NbVRu4Zn2 (space group P4/mmm) (+1% uniaxial strain along [110], other dimensions held) was studied in optPBE-vdW, where its mean density of states in a window of roughly ±0.2 eV centred on EF equals 0.650 states/eV per atom, its strain energy equals 1.542 meV atom⁻¹ and its uniaxial tensile stress (negative in compression) equals 3.469 GPa.

Within r2SCAN+SOC, La2Ir3CuGa4 (space group P-4m2) (-2% biaxial strain in the (110) plane) is found to have a mean density of states in a window of roughly ±0.2 eV centred on EF of 0.671 states/eV per atom.

Ni4AuIn (space group C2/m) (at 2.5 GPa) was studied in SCAN, where its mean density of states in a window of roughly ±0.2 eV centred on EF equals 1.194 states/eV per atom.

Within LDA (VWN), Sr4Au3Sb (space group No. 139) is found to have a mean density of states in a window of roughly ±0.2 eV centred on EF of 0.568 states/eV per atom.